Calculated properties

[HISS] H interstitial at the SiO2/Si0.75Ge0.25(110) interface (Si0.75Ge0.25 strained to Si), 1.3 Å into the amorphous SiO2 from interface 1, bonded to 1 O at charge +1, bonded to 1 Si at charge -1, Fermi level at the VBM of Si0.75Ge0.25, against H2 molecules (remark: one site in one model; its rebonding leaves an atom further out short of a bond; not checked against measurements): E_form(q = 0) = 1.33 eV, E_form(q = -1) = 1.88 eV
[DD-PBE0] interstitial Cl in amorphous In-Ga oxide (In:Ga = 2:1), at a site where it rests at charge -1 as a chloride ion, with Cl bonded to In at 2.49 Å, In at 2.86 Å, Fermi level at the conduction band minimum, against ½Cl2 (remark: a learned potential made the glass; not checked against measurements; one site in one model): E_form, charge state -1 = -0.91 eV
[r2SCAN+rVV10//rev-vdW-DF2] MoCl adsorbed on Si-terminated Mo3Si(110) precovered with 5.9 O per nm², 1.35 nm² cell (remark: the same calculation in rev-vdW-DF2 missed its lab check on clean surfaces): formation energy (reference species: Mo(s), HCl(g), H2(g)) = -1.08 eV, ΔΔE_ads vs. clean surface (positive = weaker binding) = -0.27 eV
[RPBE//rev-vdW-DF2] CCHCHCC_ad on the CoAl(110) facet terminated by both Al and Co in the presence of 13.2 preadsorbed aluminum atoms per nm², surface cell area 0.91 nm² (remark: the same calculation in rev-vdW-DF2 missed its lab check on clean surfaces): ΔE_form (ref. CH4(g) and H2(g)) = 8.05 eV
[HSE06] As on Al's site near the interface of Al2O3 on cation-terminated In0.5Ga0.5As(001), 2.1 Å into the amorphous Al2O3 from interface 1, the upper cation-terminated (001) face of In0.5Ga0.5As against Al2O3, at a site bonded to 6 O, Fermi level at the VBM of In0.5Ga0.5As, against grey As and fcc Al (remark: one site in one model; a hybrid's energy for a metal is a doubtful reference; not checked against measurements): E_form(q = +2) = 5.86 eV, E_form(q = +1) = 6.57 eV
[RPBE//rev-vdW-DF2] atomic Si adsorbed on Si-terminated NbSi2(10-12) precovered with 13.7 Si per nm², surface cell area 1.53 nm² (remark: the same calculation in rev-vdW-DF2 missed its lab check on clean surfaces; the surface itself rearranges; the layer has a lower arrangement that the search missed): ΔE_form (ref. SiH4(g) and H2(g)) = 0.14 eV, ΔΔE_ads vs. clean surface (positive = weaker binding) = 0.28 eV
[HISS] interstitial oxygen near the interfaces of a HfO2/SiO2 bilayer dielectric on Si(110), 0.4 Å into the Si from interface 1, the upper (110) face of Si against SiO2, bonded to 2 Si at charge 0, Fermi level at the VBM of Si, against O2 molecules (remark: one site in one model; not checked against measurements): E_form(q = 0) = -4.00 eV
[rev-vdW-DF2] Cp adsorbed on Al-terminated Ni2Al3(10-11) (remark: this method missed its lab check): ΔE_form (ref. CH4(g) and H2(g)) = 4.31 eV
[HSE06] interstitial O near the interface of SiO2 on GaN(1-100), 0.5 Å into the amorphous SiO2 from interface 1, bonded to 2 Si at charge 0, bonded to 2 Si at charge -2, Fermi level at the VBM of GaN, against O2 molecules (remark: one site in one model; the defect moves or rebonds away from this site; not converged with the cell's size; not checked against measurements): E_form(q = -2) = 4.47 eV
[r2SCAN+rVV10//rev-vdW-DF2] CH2CH2I on the (111) surface of iridium precovered with 4.8 iodine atoms per nm², surface cell area 1.03 nm² (remark: the same calculation in rev-vdW-DF2 missed its lab check on clean surfaces): E_form (ref. CH4(g), HI(g), H2(g)) = 1.17 eV, ΔΔE_ads vs. clean surface (positive = weaker binding) = 0.84 eV
[HISS] near-interface V_O, amorphous SiO2 on 1L MoS2, 4.0 Å deep in amorphous SiO2 from interface 2, site coordinated to 2 Si, E_F = 0 measured from the VBM of 1L MoS2, molecular O2 reference (remark: one site in one model; not checked against measurements): E_form(q = +2) = 6.57 eV, E_form(q = +1) = 6.45 eV, E_form(q = 0) = 6.03 eV
[rev-vdW-DF2] O-precovered (12.1 atoms/nm²) Si termination of tetragonal WSi2(112) with one C adatom added, surface cell area 1.24 nm² (remark: this method missed its lab check on clean surfaces; the surface itself rearranges; the layer rearranges into a higher form than its reference, and a lower one may exist; may include a further rebuilding of the surface): ΔE_form (ref. CH4(g) and H2(g)) = 2.37 eV, ΔΔE_ads vs. clean surface (positive = weaker binding) = 0.23 eV